Simulation summary

| Formula | Space group | Case | Functional | Remark | Result |
|---|---|---|---|---|---|
| a-In-Ga-O (cation ratio In:Ga = 1:5) | - | Ga atom (neighbours O at 1.87, 1.92, 1.98 and 2.00 Å; H at 1.68 Å; nearest metal Ga at 2.95 Å; 1.68 Å from the defect) at an O vacancy holding two H (charge 0; as two H on metals; the missing O was bonded to 1 In and 3 Ga; nearest metals Ga at 2.1 Å, Ga at 2.1 Å, In at 2.3 Å, Ga at 2.8 Å and In at 3.5 Å) | r2SCAN ΔSCF | not checked against measurements; a learned potential made the glass | Ga 2p core-level shift (CLS) from the mean Ga binding energy in the pristine film -0.35 eV |
| bilayer of WSSe (S-W-Se from the bottom) in AbA CaC stacking | - | sites lettered from the bottom, anions in capitals | rev-vdW-DF2 | not checked against measurements | Δφ (electrostatic potential in vacuum, above minus below) 1420.2 mV; ω_shear (rigid layers) 15.0 cm^-1; layer-breathing phonon frequency with the layers treated as rigid 27.4 cm^-1 |
| amorphous indium gallium zinc oxide with an atomic ratio of In:Ga:Zn = 1:3:2 | - | Ga atom (bonded to 4 O; 3.27 Å from the defect) at an O vacancy (charge +2; the missing O was bonded to 1 In, 1 Ga and 1 Zn; nearest metals Zn at 2.4 Å, In at 2.9 Å, Ga at 3.2 Å, Ga at 3.3 Å and Ga at 3.4 Å) | LAK on r2SCAN geometries | such values missed their lab check; a learned potential made the glass | ⁷¹Ga quadrupole coupling constant (C_Q) 23.5 MHz |
| TiO₂:Sc,Sb (rutile, 2 Sc_Ti + 2 Sb_Ti in 8 f.u.) | - | lowest arrangement found, stress-free, space group C2/m, the ideal rutile cell's axes a ≤ b | GGA-PBEsol | not checked against measurements | lattice parameter along the a axis 4.672 Å; lattice constant b 4.672 Å; lattice parameter c 3.055 Å; volume per f.u. 33.33 Å^3; largest departure of a unit-cell angle from 90° 1.7 deg |
| TaCl5 adsorbed on a free monolayer of MoS2 | - | coverage 0.72 per nm², intact | r2SCAN+rVV10 | not checked against measurements | E_slab+ads − E_slab − E_ads,free -0.45 eV |
| PdAl | No. 198 | - | r2SCAN+rVV10//rev-vdW-DF2 | not checked against measurements; counts from a falsely ferromagnetic state of an element | free energy of formation at 200 °C from harmonic phonons -0.906 eV atom⁻¹; free energy of formation at 300 °C from harmonic phonons -0.903 eV atom⁻¹; free energy of formation at 400 °C from harmonic phonons -0.900 eV atom⁻¹ |
| non-crystalline In₂O₃ | - | O atom (neighbours In at 2.09 Å (which has 6 O), In at 2.09 Å (5 O), In at 2.23 Å (5 O); 3.59 Å from the defect) at an O vacancy (charge +2; the missing O was bonded to 3 In; nearest metals In at 2.5 Å, In at 2.9 Å, In at 3.2 Å, In at 3.6 Å and In at 3.8 Å) | r²SCAN | such values missed their lab check; a learned potential made the glass; includes a lasting rearrangement of the glass | C_Q (e²qQ/h) of ¹⁷O 4.64 MHz; electric-field-gradient (EFG) asymmetry η 0.31 |
| NH on CoAl(110) with mixed Al/Co termination | - | 0.91 nm² cell | optB88-vdW//rev-vdW-DF2 | not checked against measurements; the surface itself rearranges; may be far too high, as forms that rebuild the surface were set aside | mean energy of formation per adsorbate from NH₃(g) and H₂(g) at 15.4 per nm² 0.31 eV |
| TaN(001)/m-HfO₂(001)/TaN(001) stack | - | O atom (bonded to 3 Hf at 2.00 to 2.12 Å; 3.4 Å into the monoclinic HfO2(001) from the electrode's outer plane) in a stack | r2SCAN ΔSCF | atoms' shifts narrowly missed their lab check; one small model of the interface; the stack has a lower, rebuilt form; the oxide's binding energies are probably too high | O 1s binding energy relative to the Fermi level, calibrated to one measured line 531.29 eV |
| cleavage of the MoCl–I bond in gas-phase MoClI | - | - | PBE0-D3(BJ)//ωB97X-D3(BJ) | not checked against measurements | energy required to break the bond at T = 0 K 2.66 eV |
| AlMe2(OiPr) adsorbed on bare W(110) | - | coverage 0.88 per nm², intact | vdW-DF2 | the same calculation in r2SCAN+rVV10 missed its lab check; counts from the monomer, though the vapour can be largely dimers; at best metastable, as a reacted form is lower in r2SCAN+rVV10 | E_slab+ads − E_slab − E_ads,free -1.67 eV |
| Mo | No. 229 | Mo interstitial at the 1/2⟨111⟩ edge dislocation, Burgers vector 1/2⟨111⟩, line along ⟨112⟩, glide plane (110), one defect per 7.7 Å of line | GGA-PBEsol | the same calculation in r2SCAN missed its lab check in other metals; may not be converged with the cell's size | binding energy to the dislocation (positive = attractive) 6.52 eV |
| bixbyite Sc₂O₃ | - | titanium substitutional on scandium, on the 8a site with 6 O neighbours at a mean 2.12 Å | HSE | - | nearest-neighbour Ti–O distance, charge state +1 1.97 Å; off-center displacement of Ti (charge state +1) 0.01 Å; nearest-neighbour Ti–O distance, charge state 0 2.08 Å; off-center displacement of Ti (charge state 0) 0.00 Å; nearest-neighbour Ti–O distance, charge state -1 2.18 Å; off-center displacement of Ti (charge state -1) 0.00 Å |
| CHC(O)CH₂O* + O* -> CHC(O)CHO* + OH* on Cu (111) | - | - | r2SCAN+rVV10//rev-vdW-DF2 | the same calculation in rev-vdW-DF2 missed its lab check | ΔE‡ from the separately adsorbed reactants 1.39 eV |
| reaction Zn(Me-amd)(C2H5)* → Zn(Me-amd)* + C2H5* on Ir(111) | - | Me-amd: N,N'-dimethylacetamidinate | optB88-vdW//rev-vdW-DF2 | this method puts whole depositions too far uphill | reaction energy with each species adsorbed separately -0.46 eV |
| bare AlN(10-10) | - | Ga atom (bonded to 3 C, and to N of the surface) of intact adsorbed GaMe3, coverage 1.08 per nm² | r2SCAN+rVV10 | partly dissociated, with a bond stretched by over 18%; at best metastable, as a reacted form is lower | shortest Ga–C bond 1.96 Å; longest Ga-C bond distance 2.38 Å; length of the Ga-N bond to the substrate 1.97 Å; height above the topmost non-hydrogen atom of the adsorbate-free surface 2.0 Å |